First-principles data

| compound | space group | method | ⟨q_Bader⟩(Ba) [e] | ⟨q_Bader⟩(Ag) [e] | ⟨q_Bader⟩(Zn) [e] |
|---|---|---|---|---|---|
| BaAg7Zn5 | Imm2 | r²SCAN | 1.23 | -0.23 | 0.07 |